First-principles data

When trigonal AsS in P-3m1, No. 164 is calculated with rev-vdW-DF2, the formation energy is -0.17 eV/atom. Measurements on As4S4 (P21/c) find a formation enthalpy of -138.1 kJ/mol, or -0.1789 eV/atom (298 K).
When rhombohedral BaScB2O6 in R-3, No. 148 is calculated with WC (remark: doubtful: it includes the strain energy of another functional's geometry), the formation energy is -2.76 eV/atom.
When tetragonal Ca3AsClBr2 in P4/mmm, No. 123 is calculated with TM, the formation energy is -2.00 eV/atom.
We ran r²SCAN on triclinic Au2CdSiSeTe3 in P1, No. 1 and found that its formation energy is -0.15 eV/atom.
We ran HSE06 on Ge4Si7C in P3m1 and found that its formation energy is 0.24 eV/atom.
When orthorhombic TaIn2O4 in Imma, No. 74 is calculated with r²SCAN, the formation energy is -1.94 eV/atom.
We ran rev-vdW-DF2 on SbPSe4 in P-1 and found that its formation energy is -0.08 eV/atom.
When rhombohedral Ti3MoIr4 in R-3m, No. 166 is calculated with PBEsol, the formation energy is -0.61 eV/atom.
When tetragonal ordered Sn0.5Ge0.5Te in P4/mmm, No. 123 is calculated with PBEsol, the formation energy is -0.16 eV/atom.
We ran MACE-MPA-0 (machine-learned potential) on SrCd2P2 in P-3m1 and found that its formation energy is -0.61 eV/atom.
We ran PBEsol on RbAgSiH6 in P312 and found that its formation energy is 0.09 eV/atom.
When HfZr2TiN4 in C2 is calculated with HSE06 (remark: doubtful: it includes the strain energy of another functional's geometry), the formation energy is -1.79 eV/atom.
We ran HSE06 on hexagonal SnNi5 in P-62m, No. 189 (remark: doubtful: the cell isn't fully relaxed) and found that its formation energy is -0.13 eV/atom.
We ran r²SCAN on Ru2Co3Pd2 in C2/m (remark: doubtful: it includes the strain energy of another functional's geometry) and found that its formation energy is 0.18 eV/atom.
We ran PET-MAD-S 1.6 (machine-learned potential) on Cs2PbF2Cl4 in I4/mmm and found that its formation energy is -1.94 eV/atom.
We ran PET-OMat-S (machine-learned potential) on orthorhombic Ta7W5 in Cmmm, No. 65 and found that its formation energy is -0.06 eV/atom.
When rhombohedral ordered Hg0.2Cd0.8S0.2Se0.8 in R3m, No. 160 is calculated with PBEsol, the formation energy is -0.49 eV/atom.
We ran PBEsol on tetragonal Sr2Pd3AuBi4 in P-4m2, No. 115 and found that its formation energy is -0.56 eV/atom.
We ran PBEsol on tetragonal Ce2Co2TiGeH2 in P4mm, No. 99 and found that its formation energy is -0.40 eV/atom.
We ran MACE-MPA-0 (machine-learned potential) on trigonal Fe9Al2Si in P-3m1, No. 164 and found that its formation energy is -0.20 eV/atom.
We ran PET-OMAD-S (machine-learned potential) on Mg3In2Si3 in Immm and found that its formation energy is 0.04 eV/atom.
We ran r2SCAN+D4 on Cs3BiBr6 in Fm-3m and found that its formation energy is -1.70 eV/atom.
We ran r²SCAN on orthorhombic V2Se5 in Pmmn, No. 59 (remark: doubtful: it includes the strain energy of another functional's geometry) and found that its formation energy is -0.45 eV/atom.
When rhombohedral Mn3Sn2S2 in R-3m, No. 166 is calculated with SevenNet-l3i5 (machine-learned potential), the formation energy is -0.37 eV/atom.
We ran PET-OMat-S (machine-learned potential) on InGa5B2P8 in R3m and found that its formation energy is -0.18 eV/atom.
We ran PBEsol on a two-dimensional structure of ReMoS4 and found that its formation energy is -0.67 eV/atom.
We ran PBEsol on monoclinic La2Ti2SiO9 in C2/m, No. 12 and found that its formation energy is -3.35 eV/atom.
When tetragonal Cr3CoAl4 in P4/mmm, No. 123 is calculated with PBEsol, the formation energy is -0.11 eV/atom.
We ran LDA on hexagonal Ti3Se2Te4 in P-6m2, No. 187 (remark: doubtful: it includes the strain energy of another functional's geometry) and found that its formation energy is -0.70 eV/atom.
When HgCoC4N4Se4 in I-4 is calculated with MACE-MPA-0 (machine-learned potential), the formation energy is 0.24 eV/atom.
When cubic Hf4NiPd7Pb4 in P-43m, No. 215 is calculated with r2SCAN+rVV10, the formation energy is -0.47 eV/atom.
We ran vdW-DF on tetragonal La2Ni4ZnTl3 in P-4m2, No. 115 (remark: doubtful: it includes the strain energy of another functional's geometry) and found that its formation energy is -0.01 eV/atom.